Ba2Sr3Sb4 [P2_1/c, #14] by r2SCAN+rVV10 → EFG tensor eigenvalue Vzz for Ba -8.19 ×10²¹ V/m², EFG asymmetry (Ba) 0.75, size of the Ba NMR quadrupolar coupling CQ 46.8 MHz, frequency of the uppermost Ba NQR line 25.5 MHz
YAu6In [C2/m] by r2SCAN → EFG tensor eigenvalue Vzz for Y -3.43 ×10²¹ V/m², EFG asymmetry (Y) 0.54, EFG tensor eigenvalue Vzz for In -5.96 ×10²¹ V/m², EFG asymmetry (In) 0.02, size of the In NMR quadrupolar coupling CQ 111 MHz, frequency of the uppermost In NQR line 18.5 MHz
Sr3Fe2MoO9 [P-3m1, #164] by r2SCAN+U → EFG tensor eigenvalue Vzz for Fe 0.94 ×10²¹ V/m², EFG asymmetry (Fe) 0.00, EFG tensor eigenvalue Vzz for Mo 0.52 ×10²¹ V/m², EFG asymmetry (Mo) 0.00, size of the Mo NMR quadrupolar coupling CQ 0.278 MHz, frequency of the uppermost Mo NQR line 0.083 MHz
K2PbSc2O6 [C2/m] by r2SCAN → EFG tensor eigenvalue Vzz for K -4.28 ×10²¹ V/m², EFG asymmetry (K) 0.02, size of the K NMR quadrupolar coupling CQ 6.25 MHz, frequency of the uppermost K NQR line 3.12 MHz, EFG tensor eigenvalue Vzz for Pb 17.2 ×10²¹ V/m², EFG asymmetry (Pb) 0.42
YAlTeO6 [P-31c, #163] by r2SCAN → EFG tensor eigenvalue Vzz for Te 2.42 ×10²¹ V/m², EFG asymmetry (Te) 0.00, EFG tensor eigenvalue Vzz for O 10.1 ×10²¹ V/m², EFG asymmetry (O) 0.50, size of the O NMR quadrupolar coupling CQ 6.23 MHz, frequency of the uppermost O NQR line 1.79 MHz
C9H16BF4FeN5O3 [Cc] by r2SCAN+rVV10 → EFG tensor eigenvalue Vzz for Fe -1.24 ×10²¹ V/m², EFG asymmetry (Fe) 0.66, EFG tensor eigenvalue Vzz for B -0.076 ×10²¹ V/m², EFG asymmetry (B) 0.98, size of the B NMR quadrupolar coupling CQ 0.074 MHz, frequency of the uppermost B NQR line 0.043 MHz
Hf4Ti2In3 [C2/m, #12] by r2SCAN → EFG tensor eigenvalue Vzz for Ti 2.18 ×10²¹ V/m², EFG asymmetry (Ti) 0.81, size of the Ti NMR quadrupolar coupling CQ 13.0 MHz, frequency of the uppermost Ti NQR line 2.60 MHz
Nb6FeRh [I4/mmm, #139] by r2SCAN → EFG tensor eigenvalue Vzz for Fe -4.05 ×10²¹ V/m², EFG asymmetry (Fe) 0.00, EFG tensor eigenvalue Vzz for Rh -3.46 ×10²¹ V/m², EFG asymmetry (Rh) 0.00
CaPd4GaSn2 [R-3m] by r2SCAN → EFG tensor eigenvalue Vzz for Ca -0.42 ×10²¹ V/m², EFG asymmetry (Ca) 0.00, size of the Ca NMR quadrupolar coupling CQ 0.411 MHz, frequency of the uppermost Ca NQR line 0.088 MHz, EFG tensor eigenvalue Vzz for Ga -2.72 ×10²¹ V/m², EFG asymmetry (Ga) 0.00
KRaPS4 [Pnma, #62] by r2SCAN+rVV10 → EFG tensor eigenvalue Vzz for K 1.33 ×10²¹ V/m², EFG asymmetry (K) 0.79, size of the K NMR quadrupolar coupling CQ 1.93 MHz, frequency of the uppermost K NQR line 1.06 MHz, EFG tensor eigenvalue Vzz for Ra -12.1 ×10²¹ V/m², EFG asymmetry (Ra) 0.14
Zr2Fe3Rh [P6_3/mmc, #194] by r2SCAN → EFG tensor eigenvalue Vzz for Rh -2.06 ×10²¹ V/m², EFG asymmetry (Rh) 0.00
CuBrCl [Cm, #8] by r2SCAN+U+rVV10 → EFG tensor eigenvalue Vzz for Cu -11.1 ×10²¹ V/m², EFG asymmetry (Cu) 0.04, size of the Cu NMR quadrupolar coupling CQ 59.0 MHz, frequency of the uppermost Cu NQR line 29.5 MHz, EFG tensor eigenvalue Vzz for Br -26.1 ×10²¹ V/m², EFG asymmetry (Br) 0.19